Relaxed structures from a DFT study of one Cl2 molecule on free-standing monolayer h-BN with a 13-atom hole (the three rings about one B) whose 9 rim atoms each carry one H

They can include metastable forms, forms that only their symmetry keeps from distorting, and reference structures, such as a clean host or a free molecule. Many lattices were held, and may come from another functional. Learned potentials proposed many of the starting structures, and made any amorphous part.

A sheet (41 B, 2 Cl, 9 H and 42 N atoms), relaxed in r2SCAN+rVV10:
94
Lattice="14.9898 8.6544 0 -14.9898 8.6544 0 0 0 14" pbc="T T F"
H 2.766 1.611 5.168
B 3.791 2.198 5.369
N -11.192 7.909 5.449
H -12.061 8.415 5.382
H 1.251 2.66 5.505
N 3.76 3.619 5.501
B -9.985 8.66 5.491
N -9.981 10.113 5.452
N 1.247 3.665 5.578
B 2.5 4.339 5.575
B 5.005 4.341 5.638
B -11.227 6.489 5.563
N -8.736 7.94 5.606
B -8.734 10.829 5.612
N 2.544 14.407 5.596
H 1.67 14.907 5.553
H -1.251 2.655 5.681
N 6.249 3.615 5.678
N -1.246 3.662 5.713
B 0.001 4.348 5.675
N -9.979 5.769 5.66
N 0 5.79 5.744
N 2.501 5.781 5.677
N 4.998 5.779 5.732
B -8.738 6.496 5.675
B 1.251 6.503 5.74
B 3.747 6.5 5.731
B -7.492 8.66 5.691
N -7.492 10.104 5.703
B 2.498 12.993 5.737
B -7.497 4.335 5.83
B -2.496 4.332 5.819
B 7.494 4.333 5.814
N -7.491 5.775 5.768
N -4.997 5.776 5.847
N -2.5 5.777 5.836
B -6.245 6.497 5.796
B -1.249 6.501 5.812
B 6.243 6.498 5.83
N -6.245 7.94 5.776
N 1.25 7.944 5.802
N 3.747 7.941 5.794
B -4.997 8.66 5.837
B 2.498 8.663 5.808
B 4.995 8.662 5.84
N 2.497 10.105 5.828
N 4.994 10.105 5.85
B -6.247 10.823 5.816
B 3.747 10.827 5.82
N 1.241 12.268 5.841
N 3.747 12.267 5.773
N 6.247 12.265 5.822
B 4.999 12.987 5.75
N -6.248 3.613 5.9
N -3.753 3.608 5.902
B -5.002 4.337 5.885
N 7.488 5.774 5.881
B -3.747 6.497 5.853
N -3.748 7.939 5.866
N -1.25 7.942 5.856
N 6.242 7.94 5.874
B -2.5 8.66 5.887
B -0.001 8.66 5.85
B 7.49 8.66 5.946
N -4.998 10.102 5.867
N -2.5 10.101 5.933
N -0.001 10.104 5.89
N 7.49 10.104 5.935
B -3.751 10.823 5.938
B -1.251 10.819 5.947
B 1.248 10.821 5.854
B 6.243 10.825 5.87
N -6.251 12.262 5.873
B -0.002 12.958 5.947
B -3.779 2.186 6.007
B 8.733 6.493 5.995
N 8.734 7.938 6.023
N 9.989 10.109 6.048
B 8.735 10.827 5.962
N -3.753 12.261 6.011
N -1.246 12.264 6.015
B -5.006 12.982 5.988
H 0 14.156 5.979
H -2.741 1.59 6.062
N 9.971 5.764 6.063
B 9.985 8.656 6.111
B -2.506 12.986 6.092
B 11.217 6.483 6.189
N 11.185 7.906 6.242
N -2.556 14.4 6.232
H 12.054 8.41 6.312
H -1.684 14.9 6.3
Cl -11.785 10.245 8.542
Cl -10.038 9.359 8.832

A sheet (41 B, 2 Cl, 9 H and 42 N atoms), relaxed in r2SCAN+rVV10:
94
Lattice="14.9898 8.6544 0 -14.9898 8.6544 0 0 0 14" pbc="T T F"
Cl -0.018 17.267 6.009
H -1.248 2.655 6.64
H 1.248 2.658 6.604
N -1.247 3.661 6.692
N 1.247 3.663 6.663
B 0 4.347 6.716
N 3.755 3.603 6.828
B -2.496 4.327 6.818
B 2.498 4.33 6.775
N 0 5.787 6.819
H -12.246 10.233 6.795
N -3.752 3.6 6.895
B -5 4.328 6.947
B 5.003 4.33 6.911
N -2.5 5.771 6.879
N 2.502 5.773 6.851
N 4.999 5.77 6.939
B -3.746 6.489 6.94
B -1.25 6.495 6.886
B 1.251 6.496 6.872
B 3.748 6.491 6.923
N -9.993 10.101 6.946
H 12.253 10.231 6.947
B -11.212 10.833 6.853
N -7.49 5.766 7.01
N -4.996 5.768 6.951
N 7.491 5.767 7.043
B -8.739 6.487 7.034
B -6.244 6.489 6.986
B 6.246 6.49 7.002
N -8.741 7.931 7.011
N -6.245 7.931 6.998
N -3.748 7.931 6.991
N -1.25 7.935 6.972
N 1.251 7.936 6.961
N 3.749 7.932 6.981
N 6.246 7.931 7.023
B -9.995 8.65 7.011
B -7.495 8.651 7.003
B -4.996 8.652 7.015
B -2.499 8.652 7.019
B 0 8.651 7.008
B 2.5 8.653 7.004
B 4.998 8.652 7.019
N -7.494 10.095 7.007
N 7.495 10.094 7.049
B -8.738 10.819 6.972
B -6.246 10.814 7.045
B 8.74 10.818 7.032
B 11.216 10.831 6.963
N -8.743 12.259 6.966
N 8.745 12.258 6.996
B -7.494 12.98 7.028
B 7.495 12.98 7.02
N -9.979 5.76 7.078
B -11.229 6.482 7.115
B 8.739 6.486 7.106
N -11.202 7.904 7.082
N 8.742 7.931 7.097
H -12.074 8.409 7.094
B 9.995 8.65 7.135
B 7.496 8.651 7.055
N -4.997 10.093 7.057
N -2.499 10.091 7.095
N 0 10.092 7.098
N 2.5 10.092 7.072
N 4.998 10.094 7.053
N 9.996 10.1 7.052
B -3.749 10.814 7.109
B -1.25 10.806 7.143
B 1.251 10.807 7.123
B 3.749 10.815 7.083
B 6.247 10.814 7.052
N -6.249 12.255 7.071
N 3.75 12.254 7.117
N 6.25 12.255 7.052
B -5.002 12.975 7.141
B 5.001 12.976 7.084
N -1.246 12.249 7.235
N -3.75 12.253 7.171
N 1.245 12.251 7.196
B -2.503 12.977 7.248
B 2.502 12.98 7.169
N -5.012 14.413 7.17
N 2.545 14.4 7.178
H 1.673 14.904 7.21
B 11.226 6.48 7.254
N 11.199 7.903 7.252
H 12.071 8.407 7.292
B 0 12.94 7.266
N -2.549 14.396 7.32
H 0.001 14.135 7.351
H -1.677 14.9 7.376
Cl 0.003 0.061 7.991

A sheet (41 B, 2 Cl, 9 H and 42 N atoms), relaxed in r2SCAN+rVV10:
94
Lattice="14.9898 8.6544 0 -14.9898 8.6544 0 0 0 14" pbc="T T F"
Cl 0.005 17.27 6.01
H 1.25 2.659 6.611
H -1.246 2.655 6.655
N -1.245 3.662 6.705
N 1.249 3.665 6.668
B 0.002 4.349 6.723
B 3.781 2.182 6.824
N 3.757 3.607 6.815
B -2.494 4.33 6.83
B 2.5 4.333 6.769
N 0.002 5.789 6.821
N 2.503 5.776 6.843
H -12.243 10.237 6.756
N -3.75 3.603 6.91
B 5.005 4.333 6.901
N -2.498 5.774 6.888
N 5 5.773 6.929
B -1.248 6.498 6.888
B 1.252 6.499 6.866
B 3.75 6.494 6.911
N 1.253 7.939 6.946
N -9.99 10.104 6.912
H -2.735 1.579 6.96
B -3.771 2.179 6.978
N -6.243 3.606 7.007
N 6.249 3.608 6.958
B -7.493 4.328 7.018
B -4.998 4.331 6.961
B 7.498 4.328 7.029
N -9.978 5.762 7.031
N -7.488 5.769 7.007
N -4.994 5.771 6.964
N 7.493 5.77 7.046
B -11.228 6.484 7.033
B -8.737 6.49 7.009
B -6.242 6.492 6.993
B -3.744 6.492 6.952
B 6.248 6.493 6.998
N -11.2 7.906 6.991
N -8.739 7.934 6.988
N -6.243 7.934 7.007
N -3.746 7.933 7.003
N -1.249 7.938 6.969
N 3.751 7.935 6.965
N 6.248 7.934 7.02
H -12.073 8.41 6.981
B -9.992 8.653 6.961
B -7.492 8.654 7
B -4.994 8.654 7.027
B -2.497 8.655 7.022
B 0.002 8.654 6.995
B 2.502 8.656 6.984
B 4.999 8.655 7.007
N -7.492 10.097 7.006
N 2.501 10.096 7.042
N 4.999 10.097 7.037
B -8.736 10.822 6.959
B 6.249 10.817 7.044
B 8.742 10.82 7.042
N 6.251 12.258 7.04
B 5.003 12.979 7.049
B 8.741 6.489 7.116
N 8.743 7.934 7.109
B 7.497 8.654 7.059
N -4.995 10.096 7.069
N -2.498 10.095 7.095
N 0.002 10.095 7.075
N 7.497 10.097 7.053
N 9.998 10.103 7.067
B -6.244 10.817 7.052
B -3.747 10.817 7.116
B -1.249 10.81 7.129
B 1.252 10.811 7.087
B 3.751 10.818 7.053
N -6.247 12.258 7.078
N 1.246 12.255 7.141
N 3.751 12.258 7.073
B 2.502 12.984 7.1
N 2.544 14.404 7.074
H 1.672 14.907 7.084
N 9.98 5.761 7.182
B 9.996 8.652 7.15
N -3.749 12.256 7.178
N -1.243 12.254 7.216
B 0.002 12.945 7.221
B -5 12.978 7.15
B -2.501 12.981 7.248
B 11.228 6.483 7.268
N 11.2 7.906 7.27
H 12.072 8.41 7.312
H 0.004 14.14 7.295
N -2.546 14.399 7.33
H -1.675 14.902 7.382
Cl 0 0.066 7.99

A sheet (41 B, 2 Cl, 9 H and 42 N atoms), relaxed in r2SCAN+rVV10:
94
Lattice="14.9898 8.6544 0 -14.9898 8.6544 0 0 0 14" pbc="T T F"
H -12.049 8.405 5.759
H 1.686 14.903 5.81
B -11.217 6.482 5.939
N -11.182 7.907 5.878
N 2.556 14.399 5.879
B 2.505 12.984 6.02
H -0.003 14.147 6.002
N -9.974 5.764 6.088
B -9.988 8.655 6.076
N 1.246 12.26 6.076
N 3.751 12.26 6.122
B -0.001 12.952 6.082
B -8.737 6.492 6.173
N -8.739 7.937 6.169
B -7.494 8.658 6.242
N -9.996 10.105 6.192
N -7.496 10.101 6.245
N 0 10.102 6.249
N 2.499 10.1 6.227
B -8.74 10.824 6.247
B -1.251 10.818 6.241
B 1.25 10.817 6.185
B 3.748 10.822 6.209
N -1.245 12.263 6.184
B -2.501 12.99 6.24
B 5.003 12.981 6.153
B 3.778 2.182 6.316
N 6.242 3.609 6.307
B -7.497 4.333 6.317
B 7.493 4.332 6.316
N -7.491 5.774 6.279
N 7.488 5.773 6.349
N 9.978 5.767 6.335
B -6.246 6.497 6.337
B 11.228 6.489 6.343
N -6.247 7.939 6.303
N 3.746 7.938 6.34
B -4.998 8.66 6.323
B -0.001 8.661 6.339
B 2.498 8.661 6.311
B 4.994 8.659 6.327
N -4.998 10.102 6.288
N -2.5 10.103 6.291
N 4.995 10.101 6.281
B -6.247 10.822 6.274
B -3.75 10.824 6.279
B 6.244 10.822 6.306
N -6.251 12.263 6.291
N -3.75 12.264 6.264
N 6.249 12.262 6.26
B -5.002 12.984 6.296
N -2.545 14.409 6.284
H -1.673 14.913 6.283
N -6.25 3.613 6.418
N 3.748 3.603 6.402
B 4.997 4.334 6.358
N -5 5.779 6.429
N 2.498 5.778 6.443
N 4.993 5.774 6.372
B -3.749 6.5 6.446
B 1.248 6.504 6.45
B 3.744 6.496 6.384
B 6.242 6.496 6.361
B 8.737 6.494 6.363
N -3.75 7.941 6.377
N -1.252 7.946 6.397
N 1.249 7.944 6.365
N 6.243 7.938 6.36
N 8.738 7.938 6.404
N 11.2 7.911 6.413
H 12.072 8.414 6.426
B -2.501 8.662 6.356
B 7.492 8.659 6.383
B 9.991 8.658 6.443
N 7.491 10.102 6.377
H -12.249 10.226 6.353
B 8.735 10.827 6.432
B -5.005 4.339 6.478
B 2.492 4.333 6.495
N -2.503 5.783 6.525
N -0.002 5.797 6.53
B -1.252 6.506 6.489
N 9.988 10.109 6.498
B -3.783 2.188 6.593
N -3.759 3.614 6.584
N 1.244 3.668 6.626
B -2.5 4.34 6.617
B -0.002 4.357 6.633
H -2.751 1.589 6.681
H 1.233 2.662 6.68
N -1.248 3.674 6.716
H -1.246 2.668 6.782
Cl -13.997 8.847 7.607
Cl -0.725 16.712 8.241
